Calculated properties

Q: What does ωB97M-V/SMD//B3LYP-D4 with no outer waters give for [WF(OH)4(H2O)]⁻(aq) (octahedral, S = 1)?
A: The IAO-derived charge on the tungsten atom is 1.74 e, the q_IAO(F ligand) is -0.71 e, the mean IAO partial charge on the OH ligands is -0.54 e, the IAO charge on the water ligand is 0.14 e, the partial charge on the most positive H atom from intrinsic atomic orbital analysis is 0.431 e and the spin density condensed to the tungsten atom is 1.83.

Task: estimate the ωB97M-V/SMD//B3LYP-D4 with no outer waters result for [WOF2(OH)2]⁻(aq) (distorted trigonal bipyramidal, doublet).
Answer: IAO-derived charge on the tungsten atom 2.00 e, average net charge per F ligand from IAO population analysis -0.62 e, q_IAO(O_oxo) -0.76 e, mean IAO partial charge on the OH ligands -0.50 e, partial charge on the most positive H atom from intrinsic atomic orbital analysis 0.393 e and spin density condensed to the tungsten atom 0.94